Task: estimate the DFT (PBEsol) result for Ta3W2Mo (space group No. 65).
Answer: volume 16 A^3/atom